First-principles data

With r²SCAN, we obtain for an O atom (bonded to 1 In, 1 Ga and 1 Zn; 3.17 Å from the defect) at an O vacancy holding one H (charge +1; as H on metal; the missing O was bonded to 2 In and 2 Zn; nearest metals In at 2.2 Å, Zn at 2.3 Å, Zn at 3.2 Å, In at 3.3 Å and Ga at 3.5 Å) in low-density a-InGaZnO<sub>4</sub> model with ρ = 5.24 g·cm⁻³ (remark: not checked against measurements; a learned potential made the glass; includes a lasting rearrangement of the glass; without the cell's charged background, about 0.2 eV higher per unit of positive charge; with the core hole its sign may differ) an initial-state oxygen 1s core-electron binding energy minus its mean value in the film without defects of 0.10 eV and an initial-state ΔBE(O 1s) vs. the same atom without the defect of 0.00 eV. Calculations on Se on O's site in α-quartz SiO2 (space group P3221) (net spin 1 μB at charge +1 and 0 μB at charge 0) with r²SCAN + one-dimensional multiphonon theory with HSE06 coupling (remark: such values missed their lab check badly, and real capture can be far faster) yield a σ<sub>p</sub>(T = 300 K) for direct multiphonon capture of a hole at a defect of charge 0 of 1.5e-16 cm².